[HISS] Ba2PtGa(11-20) surface in R3m, no. 160, 4.5 Å thick: theoretical Eg = 0.00 eV
[r2SCAN] TiW2NbO8, (010)-oriented film, around 10 Å in thickness, indices relative to the ordered structure's axes, outermost O exchanged for S: theoretical Eg = 0.00 eV
[HSE06] CuZnCdInS4 in I-4, no. 82: theoretical Eg = 1.81 eV
[HSE06] LaPtGa2Al(100) surface in Imm2, no. 44, 12.8 Å thick: theoretical Eg = 0.00 eV
[PBEsol] ZnAlPS in Cm: theoretical Eg = 1.97 eV
[HISS] Au2GeSb(11-20) surface in R-3m, no. 166, 5.9 Å thick: theoretical Eg = 0.00 eV
[HISS] Rb2NaLaF6(100) surface in I4/m, no. 87, 9.5 Å thick: theoretical Eg = 7.40 eV
[AM05] Y3InIr4O14 in R-3m, no. 166: theoretical Eg = 0.00 eV
[r2SCAN] ScGe, (001)-oriented film, thickness ≈ 10 Å, Lu substituted for the outermost Sc: theoretical Eg = 0.00 eV
[HSE06] MgScGa, (110)-oriented film, roughly 9 angstroms thick: theoretical Eg = 0.41 eV
[HSE06] ZrIr(001) surface in Cmcm, no. 63, 6.5 Å thick: theoretical Eg = 0.00 eV
[HSEsol] Y2ScInN in P4/mmm, no. 123: theoretical Eg = 0.00 eV